Computed values

According to r2SCAN, BaAg(SeO3)2 (C2/c) has an effective hole mass parallel to b of 6.8 m0 and a hole effective mass at 21 degrees from the direction perpendicular to the bc plane of 24 m0.
At the r2SCAN+U shifted to the HSE06 gap level, orthorhombic Sr$_{2}$PbNiO$_{5}$ (Cmc2$_{1}$, No. 36) shows a computed absorption onset relative to the band gap of 0.24 eV, a direct optical absorption onset E$_{onset}$ at 10 μm⁻¹ of 3.34 eV, a direct optical absorption coefficient α at λ = 589 nm of 1.3 per μm and a maximum theoretical PV efficiency for a 0.5-micrometer-thick absorber (direct absorption only) of 22.3 %.
At the r2SCAN level, orthorhombic Hf$_{3}$Ni$_{2}$Ir (Cmmm, No. 65) shows a 5d-projected local density of states at the Fermi level per eV per hafnium atom of 0.62, a 3d-projected local density of states at the Fermi level per eV per nickel atom of 0.41 and a 5d-projected local density of states at the Fermi level per eV per iridium atom of 0.50.
At the r2SCAN+U level, Ba2Cu2FeF12 (P-1) shows a barium 5p occupation number per atom of 6.0, an occupied Ba 5p band center relative to the valence band maximum of -10.01 eV, a copper 3d occupation number per atom of 8.9, an occupied Cu 3d band center relative to the valence band maximum of -4.54 eV, an iron 3d occupation number per atom of 5.5 and an occupied Fe 3d band center relative to the valence band maximum of -6.18 eV.